Calculated properties

substitutional defect Cu_Zr in an unsupported 1T-ZrS2 sheet one monolayer thick
functional: DFT-HSE06
remark: a lower bound, as the guest's own compounds aren't counted; not checked against measurements
neutral dopant formation energy in Zr-rich conditions with fcc Cu as the dopant reference: 6.71 eV
neutral dopant formation energy in S-rich conditions with fcc Cu as the dopant reference: 1.42 eV

extra O atom at an interstitial site inside free-standing monolayer BiOCl
functional: r²SCAN+rVV10
remark: the same atoms are lower as another defect; not checked against measurements
defect formation energy in the neutral charge state, with the chemical potential set by O2 gas: 2.21 eV

vacancy of B in free-standing monolayer h-BN
functional: rev-vdW-DF2
remark: not checked against measurements
neutral defect formation energy (α-boron reference): 10.03 eV
formation energy of the neutral defect under B-rich conditions: 10.03 eV
formation energy of the neutral defect under N-rich conditions: 7.48 eV

N on Se's site in free-standing monolayer InSe
functional: rev-vdW-DF2
remark: a lower bound, as the guest's own compounds aren't counted; not checked against measurements
E^f(q = 0) at the In-rich limit, N chemical potential set by gaseous N2: 1.86 eV
E^f(q = 0) at the Se-rich limit, N chemical potential set by gaseous N2: 2.75 eV

substitutional defect I_S in an unsupported 2H-MoS2 sheet one monolayer thick
functional: r²SCAN+rVV10
remark: not checked against measurements
neutral formation energy referenced to solid I and α-S: 2.35 eV

single Na adatom on a freestanding 1T-SnS2 monolayer
functional: rev-vdW-DF2
remark: depends on the cell's size; not checked against measurements
E^f[D^0] with bcc Na as the Na reservoir: -1.46 eV

Au on Pd's site in free-standing monolayer PdS2 (pentagonal)
functional: DFT-HSE06
remark: a hybrid suits the metal reservoir poorly; a lower bound, as the guest's own compounds aren't counted; not checked against measurements
neutral dopant formation energy in S-rich conditions with fcc Au as the dopant reference: 0.51 eV
neutral dopant formation energy in Pd-rich conditions with fcc Au as the dopant reference: 1.79 eV

substitutional defect Mg_W in an unsupported 2H-WSe2 sheet one monolayer thick
functional: rev-vdW-DF2
remark: not checked against measurements
uncharged-defect formation energy (μ_Mg from hcp Mg, μ_W from bcc W): 2.44 eV

Mn substituting for Mo adjacent to V_Se in free-standing monolayer 2H-MoSe2
functional: DFT-HSE06
remark: a hybrid suits the metal reservoir poorly; not checked against measurements
formation energy when neutral (from α-Mn, bcc Mo and solid Se): 3.91 eV

O2 on Se's site in free-standing monolayer PdSe2 (pentagonal)
functional: r²SCAN+rVV10
remark: not checked against measurements
E^f[D^0] with O2 gas and solid Se as reservoirs: -0.60 eV

Fe interstitial impurity inside a free-standing trigonal-prismatic (2H) WS2 monolayer
functional: rev-vdW-DF2
remark: the same atoms are lower as another defect; not checked against measurements
E^f[D^0] with bcc Fe as the Fe reservoir: 5.57 eV

OH at the Se site of a free-standing CdI2-type (1T) PtSe2 monolayer
functional: rev-vdW-DF2
remark: its spin or shape changed in this method; not checked against measurements
formation energy when neutral (from O2 gas, H2 gas and solid Se): -0.52 eV